Calculated properties

Task: estimate the rev-vdW-DF2 result for the band of the O-H stretch of hydrogen-bonded OH bonded to Si (one mode per cell) at the reacting site before the step O-H* + (O)2MoCl3* → (O)3MoCl2* + HCl (earlier: MoCl5 binds at O-H and loses Cl as HCl, then the grafted group loses Cl as HCl to another O-H) on a-SiO2 with 4.1 surface OH sites per nm² (1.5 nm² surface cell) (remark: such values missed their lab check in r2SCAN+rVV10; one small patch, and a learned potential made the glass).
Answer: harmonic wavenumber 3461 cm^-1

Q: What does rev-vdW-DF2 give for the band of the bend of GeH bonded to Ge and two Si (2 modes per cell) at the reacting site after the step GeH4(g) → GeH3* + H* (at two bonded surface atoms (bare Ge and bare Ge)) on (110)-oriented silicon with hydrogen surface termination outside the reaction site (1.3 nm² surface cell) (remark: the product may have lower forms)?
A: The ω_harm (intensity-weighted mean) is 556 cm^-1.